When BaSrZnWO₆ [F4̄3m] is calculated with r2SCAN+rVV10, the electrons' distance to the next band at their edge is 1.03 eV, the holes' least distance to the next band, among the states near their edge is 0.00 eV, the hole mass in the lightest direction is 0.86 mₑ, the hole mass in the heaviest direction is 0.86 mₑ, the distance from the holes' edge to the other spin's is 0.00 eV and the holes' distance to the next band at their edge is 0.00 eV.
We ran HSE06 hybrid DFT on Cu₂CdSnTe₂S₂ [Fmm2] and found that its computed band gap is 0.5 eV.